{"formula": "Hf2Pd", "sg": "Fd-3m, #227", "xc": "SOGGA", "density of states within about 0.4 eV of the Fermi level [states/eV per atom]": 1.052}
{"formula": "BaAg6P2", "sg": "P4/mmm, #123", "case": "neutral phosphorus vacancy (V_P), supercell of 36 atoms", "xc": "r²SCAN+SOC", "density of states within about 0.4 eV of the Fermi level [states/eV per atom]": 0.231}
{"formula": "Mg2ScZrAu2Ag2", "sg": "P-4m2, #115", "case": "sodium substituting for zirconium (Na_Zr), 1 in every 4 substituted", "xc": "PBEsol", "density of states within about 0.4 eV of the Fermi level [states/eV per atom]": 0.536}
{"formula": "orthorhombic tungsten monoboride", "case": "silver substituting for tungsten (Ag_W), 1 in every 14 substituted", "xc": "PBEsol", "density of states within about 0.4 eV of the Fermi level [states/eV per atom]": 0.363}
{"formula": "Co2Ni3Al2", "sg": "C2/m, #12", "case": "neutral oxygen at an interstitial site (O_i), supercell of 28 atoms", "xc": "PBEsol", "density of states within about 0.4 eV of the Fermi level [states/eV per atom]": 0.864, "spin polarisation near the Fermi level [%]": -35.59, "net spin moment of the cell [μB]": 11.49, "largest spin moment on one atom [μB]": 1.429}
{"formula": "Sc2NiAl8", "sg": "P4/mmm, #123", "case": "lutetium substituting for scandium (Lu_Sc), 1 in every 8 substituted", "xc": "PBEsol", "density of states within about 0.4 eV of the Fermi level [states/eV per atom]": 0.328}
{"formula": "LiYbCu2P2", "sg": "P-3m1", "case": "neutral Yb vacancy, 24-atom cell", "xc": "PBEsol", "density of states within about 0.4 eV of the Fermi level [states/eV per atom]": 1.334}
{"formula": "Co2AgS4", "sg": "I41/amd", "case": "Pb substituting for Ag, 1 in 4", "xc": "HISS", "density of states within about 0.4 eV of the Fermi level [states/eV per atom]": 0.139}
{"formula": "Fe2CoPt9", "sg": "P4/mmm, #123", "case": "neutral platinum on the iron site (Pt_Fe), supercell of 48 atoms", "xc": "r²SCAN", "remark": "not the ground state", "density of states within about 0.4 eV of the Fermi level [states/eV per atom]": 0.780, "spin polarisation near the Fermi level [%]": -18.50, "net spin moment of the cell [μB]": 45.3, "largest spin moment on one atom [μB]": 3.573}
{"formula": "Mg2Rh5AlB2", "sg": "P4/mbm, #127", "case": "nickel substituting for rhodium (Ni_Rh) (4-fold site), x_Ni = 10%", "xc": "r²SCAN", "density of states within about 0.4 eV of the Fermi level [states/eV per atom]": 0.268}
{"formula": "MgLa3In12", "sg": "P4/mmm, #123", "xc": "r²SCAN+D3(BJ)-ATM", "density of states within about 0.4 eV of the Fermi level [states/eV per atom]": 0.406}
{"formula": "ordered LaRuGe0.5Si0.5", "sg": "P4mm, #99", "xc": "LDA", "density of states within about 0.4 eV of the Fermi level [states/eV per atom]": 0.700}